First-principles data

1. first transition state in the aqueous cleavage of the In-P bond of In(OH)2(H2O)-PH2 (a cluster model of InP) by acetic acid, 3 further explicit waters, etchant at 1 mol/L, a path on which the metal first binds the new group; at this point: In-O forms: B3LYP-D4/C-PCM In–P(leaving group) distance 2.492 angstrom, abs(ν_imag) 71 1/cm, indium–oxygen separation along the forming bond 2.875 angstrom, angle of the bond being formed to the leaving-group bond 80 deg